First-principles data

PBEsol predicts that the CoFeMnV (110) surface in F-43m (8.0 Å thick film) (remark: doubtful) has a magnetization M of 1.16 Bohr magnetons per atom. PBEsol gives the (010) surface of MgVO3 in Cmcm (10.1 Å film) a magnetization M of 0.20 Bohr magnetons per atom. WC gives the (100) surface of MnZn2N3 in Cmc21 (9.4 Å film) (remark: not the ground state) a magnetization M of 0.31 Bohr magnetons per atom. PBEsol gives MnSn2 in I4/mcm a magnetization M of 0.66 Bohr magnetons per atom. HSEsol gives a 2D slab of Hf2S4Se2V in C2/m (1 ML) a magnetization M of 0.11 Bohr magnetons per atom. Measurements on MnCu2Ge (tetragonal) find a saturation moment per atom of 0.71 μB (printed as average moment per Mn atom). PBEsol predicts that MnCu2Ge in Cmcm has a magnetization M of 0.73 Bohr magnetons per atom. r²SCAN gives the Au4Fe (101) surface in I4/mmm (8.4 Å thick film) a magnetization M of 0.66 Bohr magnetons per atom. HLE17 gives NdTe3 in Cmcm a magnetization M of 0.83 Bohr magnetons per atom. HSE12s gives the AlCCrTa (11-20) surface in P-6m2 (6.0 Å thick film) a magnetization M of 0.70 Bohr magnetons per atom. HSE06+D3 predicts that B2C8CuN8 in C2/m has a magnetization M of 0.05 Bohr magnetons per atom. HSEsol gives the (010) surface of Fe4Co in Fmmm (7.9 Å film) a magnetization M of 2.70 Bohr magnetons per atom. rVV10 predicts that a sheet of VSe5 in Cmcm (2 layers) has a magnetization M of 0.16 Bohr magnetons per atom. PBEsol gives the (110) surface of Mg2Cr2O7 in C2/m (4.9 Å film) a magnetization M of 0.18 Bohr magnetons per atom. HISS predicts that DyCu2Si2 in I4/mmm has a magnetization M of 1.01 Bohr magnetons per atom. PBEsol predicts that the (11-20) surface of CsFeGaF6 in P312 (8.1 Å film) has a magnetization M of 0.44 Bohr magnetons per atom. HSE06 gives a (001)-oriented film of CuNb2 (around 9 angstroms thick, outermost niobium swapped out for chromium) a magnetization M of 0.82 Bohr magnetons per atom.